Simulation summary

According to rev-vdW-DF2, an ordered monolayer of the carboxylic acid C13H26O2 (R-COOH → RCOO* + H*, R = dodecyl, H* on a surface anion) on clean hexagonal La₂O₃(0001) slab (grafting density 3.74 molecules/nm², 2 per simulation cell) (remark: this kind of calculation missed its lab check; such changes were mostly too negative; includes a rearrangement of the surface) has a vacuum level shift ΔE_vac on coating, excluding band bending of -0.98 eV. At the r²SCAN level, Ru [Fm3̄m, #225] (relaxed [111] tensile loading at a fixed hydrostatic pressure of 4 GPa, with the pressurized crystal as the stress and strain reference) shows a lowest vibrational frequency of a small supercell strained 2.5% in tension (rigid translations removed, imaginary shown as negative) of 2.06 THz. According to harmonic transition-state theory on RPBE//rev-vdW-DF2, the reaction MoH2Cp2* → MoHCp2* + H* on Mo(110) precovered with 4.6 NH per nm² (surface cell area 1.75 nm²) (remark: an adsorbate's ring lies on the surface, and has nearly left its metal; may be too fast, as any rise to the separated fragments isn't counted) has a log10 of the forward rate constant in s⁻¹ at 200 °C of 12.0, a log10 of the forward rate constant in s⁻¹ at 300 °C of 12.2 and a log10 of the forward rate constant in s⁻¹ at 400 °C of 12.4. At the HSE level, a Si dangling bond (backed by two Si and one Ge, a centre of the Pb family) near the interface of SiO2 on Si0.5Ge0.5(001) strained to Si (0.9 Å into the Si0.5Ge0.5 from interface 1, total charge 0, reaction: Si-F + H2O → Si-OH + HF) (remark: one path at one site in one model; not checked against measurements) shows a reverse reaction barrier of 0.97 eV. At the HSE level, Pt on Zr's site in monoclinic ZrO2 [P21/c] (charge +1, spin 1/2, about C1 symmetry, nucleus: O with 1 Pt at 2.00 Å and 3 Zr at 2.18 to 2.34 Å, 3.93 Å from the atom with the most spin) shows an oxygen-17 hyperfine interaction tensor eigenvalue closest to zero of 4.50 MHz, an intermediate-magnitude principal value of the ¹⁷O hyperfine tensor of -8.14 MHz, a ¹⁷O A-tensor eigenvalue of largest magnitude of 8.66 MHz and an A_iso^core(¹⁷O) of 1.97 MHz. At the HSE06 on r²SCAN geometries (VASP) level, As on B's site at the coherent twin boundary on (111) in BAs [F4̄3m, #216] (rotational twin, 0 charge state, energy at its bulk site set to zero) (remark: not checked against measurements) shows a relative defect energy ΔE at a hexagonal (h) site 1.1 Å from the fault mid-plane towards the anion-polar face of 0.076 eV and a site energy ΔE in a cubic stacking environment, 1.7 Å from the centre of the planar defect towards the cation-terminated face of -0.255 eV. According to PBEsol + harmonic transition-state theory on rescaled r²SCAN geometries and vibrations, interstitial chlorine diffusion in WC [P6̄m2, #187] (ground state Cl_C with the C atom pushed out, slow axis, weakly anisotropic) (remark: not checked against measurements; the small cell strains the interstitial, raising its energy; the small cell strains the saddle, raising its energy; a lower path may have been missed; most of the impurity would be trapped at vacancies, so a measured diffusivity would be lower) has a base-10 logarithm of the diffusivity D (m²/s) at 100 °C of -70.6, a base-10 logarithm of the diffusivity D (m²/s) at 400 °C of -42.1, a base-10 logarithm of the diffusivity D (m²/s) at 800 °C of -29.0, a diffusion Ea (local Arrhenius slope, 400 °C) of 4.72 eV and a log₁₀ of the diffusivity prefactor in m²/s at 400 °C of -6.8. According to r²SCAN-D4/SMD//B3LYP-D4, aqueous H₂O₂/F⁻ oxidation of the Si-H bond of SiH₃-H (nonconcerted oxidation, 3 additional explicit H₂O, 1 M preformed etchant complex) (remark: this method missed its lab check; the change with temperature is unreliable) has a log10 of the per-bond transition state theory rate in s⁻¹ at 80 °C with 1 M preformed etchant complex of 0.3. According to r²SCAN, wurtzite ZnO with Cd on 8.33% of the cation sites ((0001) film at -1% biaxial strain, one quasi-random Zn44Cd4O48 cell) (remark: the same calculation in r2SCAN+rVV10 missed its lab check) has an ε∞,⊥ of 4.51 and an ion-clamped dielectric constant parallel to c of 4.62. According to r²SCAN, interstitial O near the interface of SiO2 on the polar faces of 4H-SiC (4.6 Å into the 4H-SiC from interface 1, the Si face, (0001), of 4H-SiC against SiO2, bonded to 1 C + 1 Si at charge 0, bonded to 3 Si at charge -2) (remark: one site in one model; a metastable level in HSE06; a charge may be bound only by the small cell; the same calculation in HSE06 missed its lab check) has a (-1/-2) charge transition level above the VBM of 4H-SiC of 1.93 eV. At the RPBE+D4 level, Mn diffusion along the coincidence interface of Cu(111) with two sheets of 2H-MoS2 (surface cell ratio 19:12, misorientation 6.6°, ε1 = -0.2% and ε2 = -0.2% in MoS₂) (remark: the same calculation in r2SCAN missed its lab check; an idealized interface) shows a diffusion activation energy along [1̄01], including any defect formation of 1.62 eV, a diffusion activation energy along [12̄1], including any defect formation of 1.62 eV, an activation energy in the easiest direction minus the bulk value of -0.84 eV and an activation energy in the easiest direction minus the bulk value, plus the segregation energy of -0.92 eV. According to GGA-PBEsol, the band of the O-H stretch of weakly hydrogen-bonded OH bonded to Si (one mode per cell) at the reacting site before the step O-HfCl3* + tBuOH → O-HfCl2(OtBu)* + HCl (earlier: HfCl4 binds at O-H and loses Cl as HCl) on low-cristobalite SiO₂(101) (single-silanol coverage: 4.9 nm⁻²) (cell area 1.6 nm²) has an average length of the stretching bonds of 0.977 Å. At the DD-PBE0 on r²SCAN geometries level, ruthenium interstitial in amorphous MgAl₂O₄ (net charge +2, Fermi energy at midgap, cell average over ground-state sites) (remark: not checked against measurements; a learned potential made the glass) shows a solution energy relative to a free ruthenium atom of -2.40 eV. According to r²SCAN+rVV10, the band of the Si-N stretch of NH2 bonded to Hf and Si (mixed with the motion of the slab's own bonds; symmetric Si-N stretch of N bonded to Hf and two Si; 5 modes per cell) at the reacting site after the step N-HfCl2(NH2)* + NH3 → N-HfCl(NH2)2* + HCl (earlier: HfCl4 binds at N-H and loses Cl as HCl, then NH3 replaces the grafted group's Cl with NH2, releasing HCl) on NH₂/NH-terminated β-Si₃N₄(0001) (6.0 NH₂ nm⁻², 6.0 NH nm⁻²) (cell area 1.5 nm²) (remark: such values missed their lab check in r2SCAN+rVV10; the product may have lower forms; less sure, as it couples to atoms that were held) has a harmonic band position averaged over modes with intensities as weights of 821 cm^-1 and an ω_harm (D in place of H) of 766 cm^-1. At the LC-ωPBE-D3(BJ)/SMD//B3LYP-D4 level, the aqueous cleavage of the Si-Si bond of SiH(OH)-Si on an edge of a ten-atom cage cut from silicon and capped with H, as on a (100) face (a cluster model of silicon) by acid hydrolysis with H3O⁺ (with 3 extra water molecules treated explicitly, 1 mol L⁻¹ etchant, direct pathway involving no adduct) (remark: this method missed its lab check; probably too high, as the hydronium must stay beside the bond) shows a largest free energy barrier at 25 °C measured from the reactants or any preceding minimum of 152.0 kJ/mol and a log10 of the reaction rate per bond in 1/s from the Eyring equation at 25 °C with 1 M etchant of -13.8. At the r²SCAN level, Mg_Ni at the (011) twin boundary of MnP-type NiSi (1 solute atom per 0.66 nm²) (remark: not checked against measurements) shows a lowest segregation energy, referenced to a substitutional site in bulk NiSi (negative values favour segregation) of -0.84 eV. At the r²SCAN+rVV10//rev-vdW-DF2 level, CoCl₂* dissociation to CoCl* + Cl* on the (111) face of Si-terminated CoSi₂ carrying 3.6 N(CH₃)₂ per nm² (surface cell area 1.12 nm²) (remark: this method puts whole depositions too far uphill) shows a reaction energy relative to isolated adsorbed species, without coadsorbate interactions of -0.66 eV. At the rev-vdW-DF2 level, the reaction TaCp(NH)* → Ta(NH)* + (Cp)* on N-terminated ε-TaN(10-11) (remark: the saddle has no imaginary mode on a rigid slab; a much lower path may exist) shows a Ta-C bond length in the transition state (breaking bond) of 3.51 Å, a net atomic Bader charges summed over the adsorbate in the transition state of -1.26 e and a ΔE_ZPE‡ for the forward reaction of -0.07 eV. According to RPBE, sulfur at the coincidence-lattice interface between Ir(111) and the N-terminated (0001̄) face of wurtzite-structure AlN (A = 0.77 nm² per solute, coincidence lattice of 4:3 surface meshes, azimuthal rotation 30°, AlN strained by 1% and 1%) (remark: the same calculation in r2SCAN missed its lab check; an idealized interface, with no sites tried inside the AlN; the fracture surfaces are metastable; includes a transfer of charge that parted faces wouldn't have) has a Rice-Wang change in work of separation per solute atom, solute on the AlN fracture surface (negative if embrittling) of -1.67 eV. At the binary-encounter-Bethe (BEB) theory on Hartree-Fock orbitals with an ωB97M-V threshold level, gaseous ZrO(OH)2 (name: dihydroxooxozirconium) (remark: not checked against measurements) shows an electron-impact total ionization cross section (TICS) at 12 eV of 0.114 Å² and an electron-impact total ionization cross section (TICS) at 15 eV of 0.957 Å². According to binary-encounter-Bethe (BEB) theory on G0W0 levels//ωB97X-D3(BJ), gaseous InH(NEtMe) (name: (ethylmethylamido)hydridoindium) (remark: this method missed its lab check) has a peak total electron-impact ionisation cross-section of 16.9 Å². According to GGA-PBEsol, the (7 7 -1) surface of Ir [Fm3̄m, #225] (off-cut from (110), not reconstructed) (remark: not checked against measurements) has a surface energy σ of 3.3 J m⁻². According to TASK, O_i near the o-Hf₀.₅Zr₀.₅O₂(100)/a-Al₂O₃ interface (4.1 Å inside a-Al₂O₃ from interface 1, Al coordination number 3 (q = 0) and 3 (q = -2)) (remark: one site in one model; a metastable level in HSE06; its depth differs with its charge; the same calculation in HSE06 missed its lab check) has a trap level Et(-1/-2) referenced to EV of orthorhombic Hf₀.₅Zr₀.₅O₂ of 0.67 eV. At the r²SCAN level, a Zn atom (bonded to 4 O; 2.99 Å from the defect) at an O vacancy holding two H (charge +2; as one H on metal and a hydroxyl; the missing O was bonded to 2 In and 2 Zn; nearest metals In at 2.1 Å, Zn at 2.1 Å, Zn at 2.4 Å, In at 2.8 Å and Zn at 3.0 Å) in amorphous indium-zinc oxide (1:2 In:Zn) (remark: not checked against measurements; a learned potential made the glass; without the cell's charged background, about 0.2 eV higher per unit of positive charge; with the core hole its sign may differ) shows an initial-state Zn 1s core-level shift (CLS) from the mean Zn binding energy in the defect-free film of 0.23 eV and an initial-state Zn 1s core-level binding energy shift relative to the same atom in the defect-free structure of -0.10 eV.